Computed values

| crystal | space group | method | result |
|---|---|---|---|
| orthorhombic DyRhGe | Pnma | r2SCAN | unscreened Drude plasma frequency ħω_p 3.08 eV; minimum unscreened ħω_p over polarizations 2.66 eV; lowest plasmon energy ħω_pl 16.21 eV; solar absorptivity of the opaque material 50 %; visible light transmission (VLT) through a 10 nm film 29 %; hyperbolic bandwidth 0.00 eV |
| monoclinic Pd₈Pt₂In | C2/m | r2SCAN | volume 15.3 Å3/atom |
| tetragonal Nb₂WCr | P4/mmm | r2SCAN | bare plasma frequency ωpl 6.31 eV; rms band velocity at the Fermi level 5.76 ×10⁵ m/s; ρ·λ 7.53 ×10⁻¹⁶ Ω m²; lowest plasma frequency ωp 6.17 eV; highest plasma frequency ωp in any direction 6.57 eV; resistivity–mean free path product along the best axis 6.67 ×10⁻¹⁶ Ω m² |
| B2 YIr | - | r2SCAN | real permittivity ε′ at 633 nm -10; imaginary part of the dielectric constant at a wavelength of 633 nm 10 |
| tetragonal Mn₂ZnGa | P4/mmm | r2SCAN | elastic stiffness constant C11 160 GPa; elastic stiffness constant C12 35.3 GPa; elastic stiffness constant C13 75.5 GPa; elastic stiffness constant C33 120 GPa; elastic stiffness constant C44 84.8 GPa; elastic stiffness constant C66 66.9 GPa |
| RbB3O5 | P212121 | r2SCAN shifted to the HSE06 gap | direct absorption onset at α = 1 μm⁻¹ 7.90 eV; computed absorption onset energy minus bandgap 0.69 eV; direct absorption onset at α = 10 μm⁻¹ 8.58 eV; α_dir(589 nm) 0.00 per μm; limiting efficiency of a 0.5-micrometre-thick solar cell based on the direct absorption spectrum 0.0 % |
| rhombohedral Sn₇TeBr₁₂ | R3̄ | r2SCAN+rVV10 | NN Sn–Br separation 2.84 angstrom; NN Sn–Te separation 3.15 angstrom |
| tetragonal Ta₈Nb | I4/mmm | r2SCAN | unscreened Drude plasma frequency ħω_p 8.09 eV; minimum unscreened ħω_p over polarizations 7.82 eV; plasmonic quality factor −ε1/ε2 at 633 nm 0.64; solar absorptivity of the opaque material 32 %; visible light transmission (VLT) through a 10 nm film 45 %; interband ε2 averaged over 800–2500 nm 7.0 |
| La2CoPdO6 | R-3 | r2SCAN+U | E_hull 0.0 meV per atom; crystallographic density Dx 7.25 g/cm3 |
| trigonal Pd₂Au₇ | P3̄1m | r2SCAN | ε″ (interband, 3 eV) 9.1; ε″ (interband, 5 eV) 4.9 |
| monoclinic KNaNbF₆ | C2/c | HSE06 | magnitude of the largest Nb magnetic moment within atomic spheres 0.49 Bohr magnetons |
| PdAgZn3 | P21/m | r2SCAN | unscreened Drude plasma frequency ħω_p 7.55 eV; minimum unscreened ħω_p over polarizations 5.70 eV; lowest plasmon energy ħω_pl 10.48 eV; plasmonic quality factor −ε1/ε2 at 633 nm 1.4; solar absorptivity of the opaque material 22 %; visible light transmission (VLT) through a 10 nm film 37 % |